- Cu2SiS3 in Cmc21, +1% uniaxial deformation along [100]: PBEsol lowest optical phonon at the zone centre (negative if imaginary) 66.74 cm⁻¹, mean electronic relative permittivity 9.125, long-wavelength refractive index (mean over directions) 3.021
- InScMo2O8 in P-3m1: PET-MAD-S 1.6 (machine-learned potential) lowest optical phonon at the zone centre (negative if imaginary) 17.67 cm⁻¹